Simulation summary

| compound | symmetry | functional | theoretical band gap [eV] |
|---|---|---|---|
| Ag5Sn2Se7 | C2 | r2SCAN+rVV10 | 0.00 |
| Ba(SCN)Cl | P21/m, monoclinic | HSE06 | 5.25 |
| Ti4CrSi3 | I4/mcm, tetragonal | r²SCAN | 0.00 |
| C12H12Br2N4O3 | P21, monoclinic | HSE06 | 4.40 |